According to r2SCAN+rVV10, C24H32N10O10Zn (P-1) has a nearest-neighbour bond length d(Zn–N) of 2.11 Å.

According to DFT-r2SCAN, RbNa2AlF6 (P21/c) has a nearest-neighbour bond length d(Al–F) of 1.80 Å, a nearest-neighbour bond length d(Na–F) of 2.20 Å and a nearest-neighbour bond length d(Rb–F) of 2.76 Å.

At the DFT-r2SCAN level, Ba4SrBi3O12 (C2/m) shows a nearest-neighbour bond length d(Bi–O) of 2.05 Å, a nearest-neighbour bond length d(Sr–O) of 2.38 Å and a nearest-neighbour bond length d(Ba–O) of 2.61 Å.

At the DFT-r2SCAN level, Y2NiPt4Ge3 (P-4m2) shows a nearest-neighbour bond length d(Pt–Ge) of 2.38 Å, a nearest-neighbour bond length d(Ni–Pt) of 2.49 Å and a nearest-neighbour bond length d(Y–Pt) of 3.15 Å.

According to DFT-r2SCAN, V6FeIr (Pm-3) has a nearest-neighbour V–V distance of 2.32 Å, a nearest-neighbour bond length d(V–Fe) of 2.62 Å and a nearest-neighbour bond length d(V–Ir) of 2.64 Å.

According to DFT-r2SCAN, CsCoOsP2 (I-4m2) has a nearest-neighbour bond length d(Co–P) of 2.27 Å, a nearest-neighbour bond length d(Os–P) of 2.27 Å and a nearest-neighbour bond length d(Cs–P) of 3.64 Å.

At the DFT-r2SCAN level, Li2CeTeO6 (R-3) shows a nearest-neighbour bond length d(Te–O) of 1.93 Å, a nearest-neighbour bond length d(Li–O) of 1.96 Å and a nearest-neighbour bond length d(Ce–O) of 2.26 Å.

At the DFT-r2SCAN level, BaPtGe (Pnma) shows a nearest-neighbour bond length d(Pt–Ge) of 2.43 Å and a nearest-neighbour bond length d(Ba–Pt) of 3.31 Å.